compound  space group  case  functional  result
Ga3Sc4N7  #160  -  DFT-PBEsol  volume 10 Å³ per atom
2H-TaS2  -  +3% uniaxial strain along [11-20], other dimensions held  r2SCAN+D3(BJ)  density of states within about 0.2 eV of the Fermi level 0.792 states/eV per atom; energy relative to the unstrained cell 10.52 meV/atom; uniaxial stress, positive in tension 5.780 GPa